Simulation summary

Compound & Space group & Case & Method & Remark & Result \\
\hline
SnGe$_2$Si$_{13}$ & #8 & V$_{Si}^{0}$ (site 6 of 9), 32 atoms per supercell, pure elements as reference & GGA-PBEsol & doubtful: the cell, or its vacuum, may be too small for this result & formation energy 1.86 eV \\
Ni$_3$In$_2$Bi & #187 & - & GGA-PBEsol & - & density of states within about 0.4 eV of the Fermi level 0.508 states/eV per atom \\
Ga$_3$N$_2$P(1 0 0) slab & #44 & film thickness 8.5 Å & GGA-PBEsol & - & calculated smallest direct gap 1.670 eV \\
W$_2$SiN & #3 & - & rev-vdW-DF2 & - & density of states within about 0.4 eV of the Fermi level 0.395 states/eV per atom \\
HfTa$_5$Ag$_2$ & #115 & - & HSE & - & calculated band gap 0.00 eV \\
KGa3 & F222 & Al substituting for Ga (5-fold site), 1 in 18 & HSE & - & calculated widest gap near the Fermi level 0.512 eV; calculated gap between filled and empty levels 0.512 eV \\
Ru$_5$Co$_2$ & #166 & - & r²SCAN & - & density of states within about 0.2 eV of the Fermi level 0.999 states/eV per atom; spin polarisation near the Fermi level -16.64 %; largest spin moment on one atom 1.939 μB \\
CrIr5 & P4/mmm & - & GGA-PBEsol & - & calculated band gap 0.00 eV \\